DFT results

## InB7P6As2 in P3m1, -0.8% biaxial strain in the (0001) plane
DFT-LDA results
density of states within about 0.4 eV of the Fermi level: 0.111 states/eV per atom

## Sc$_{3}$CoPt$_{2}$ in No. 123, under 8 GPa
LDA (VWN) results
calculated band gap: 0.0 eV